Q: What does one-shot HSE06 on r2SCAN+rVV10 orbitals and geometries give for a Pca2_1 ZrO2 (100) slab in vacuum (4 cation layers) (polar c axis, bare surfaces) (remark: not checked against measurements; it may have no barrier to the lower form; only metastable)?
A: The surface energy (mean of both faces) is 1.75 J/m2 and the energy relative to the bulk monoclinic (P21/c) phase is 767.2 meV per cation.

Q: What does r2SCAN on r2SCAN+rVV10 geometries give for a Pca2_1 HfO2 (001) slab in vacuum (6 cation layers) (polar c axis, 1 O replaced by N on the positive surface and as many H⁺ adsorbed on the negative surface per 26 Å² cell) (remark: not checked against measurements)?
A: The surface energy (mean of both faces, relative to the crystal and free NH3 and H2O at 0 K) is 2.53 J/m2, the energy relative to the bulk monoclinic (P21/c) phase and free NH3 and H2O at 0 K is 752.3 meV per cation and the energy of the crystal that it was cut from relative to the bulk monoclinic (P21/c) phase is 61.7 meV per cation.